Calculated properties

trigonal Rb<sub>2</sub>Sn<sub>2</sub>BiP (#156) was studied in r2SCAN+rVV10, where its plasma energy ħω_p equals 0.33 eV, its root-mean-square Fermi velocity equals 2.24 ×10⁵ m/s, its min. plasma freq. equals 0.04 eV, its maximum plasma energy ħω_p equals 0.40 eV and its resistivity × MFP along the best axis equals 772 ×10⁻¹⁶ Ω m².
Within r²SCAN, Ca2Pt2In3Ga (Cm) is found to have a plasma energy ħω_p of 4.66 eV, a root-mean-square Fermi velocity of 6.72 ×10⁵ m/s, a bulk resistivity × electron mean free path of 16.1 ×10⁻¹⁶ Ω m², a min. plasma freq. of 3.87 eV, a maximum plasma energy ħω_p of 5.07 eV and a resistivity × MFP along the best axis of 13.9 ×10⁻¹⁶ Ω m².
Within r²SCAN, hexagonal Co<sub>5</sub>Ni (#189) is found to have a plasma energy ħω_p of 6.33 eV, a root-mean-square Fermi velocity of 4.38 ×10⁵ m/s, a bulk resistivity × electron mean free path of 7.55 ×10⁻¹⁶ Ω m², a min. plasma freq. of 6.06 eV, a maximum plasma energy ħω_p of 6.47 eV and a resistivity × MFP along the best axis of 6.99 ×10⁻¹⁶ Ω m².
orthorhombic RhAu<sub>3</sub>Zn<sub>7</sub> (#63) was studied in r²SCAN, where its plasma energy ħω_p equals 5.72 eV, its root-mean-square Fermi velocity equals 8.42 ×10⁵ m/s, its bulk resistivity × electron mean free path equals 13.4 ×10⁻¹⁶ Ω m², its min. plasma freq. equals 5.45 eV, its maximum plasma energy ħω_p equals 6.21 eV and its resistivity × MFP along the best axis equals 10.7 ×10⁻¹⁶ Ω m².
Within r²SCAN, CrPd9Al2 (P4/mmm) is found to have a plasma energy ħω_p of 3.19 eV, a root-mean-square Fermi velocity of 2.79 ×10⁵ m/s, a bulk resistivity × electron mean free path of 15.3 ×10⁻¹⁶ Ω m², a min. plasma freq. of 2.84 eV, a maximum plasma energy ħω_p of 3.35 eV and a resistivity × MFP along the best axis of 14.3 ×10⁻¹⁶ Ω m².
Within r²SCAN, orthorhombic ScZnGa<sub>2</sub> (#63) is found to have a plasma energy ħω_p of 4.40 eV, a root-mean-square Fermi velocity of 5.59 ×10⁵ m/s, a bulk resistivity × electron mean free path of 15.3 ×10⁻¹⁶ Ω m², a min. plasma freq. of 4.10 eV, a maximum plasma energy ħω_p of 4.92 eV and a resistivity × MFP along the best axis of 13.7 ×10⁻¹⁶ Ω m².
Within r2SCAN+rVV10, monoclinic Ac<sub>4</sub>RhPtBr<sub>2</sub> (#10) is found to have a plasma energy ħω_p of 2.69 eV, a root-mean-square Fermi velocity of 4.30 ×10⁵ m/s, a bulk resistivity × electron mean free path of 30.9 ×10⁻¹⁶ Ω m², a min. plasma freq. of 0.96 eV, a maximum plasma energy ħω_p of 3.29 eV and a resistivity × MFP along the best axis of 20.8 ×10⁻¹⁶ Ω m².
monoclinic CaCuSn<sub>2</sub> (#11) was studied in r²SCAN, where its plasma energy ħω_p equals 4.86 eV, its root-mean-square Fermi velocity equals 9.03 ×10⁵ m/s, its bulk resistivity × electron mean free path equals 19.5 ×10⁻¹⁶ Ω m², its min. plasma freq. equals 2.49 eV, its maximum plasma energy ħω_p equals 5.74 eV and its resistivity × MFP along the best axis equals 14.0 ×10⁻¹⁶ Ω m².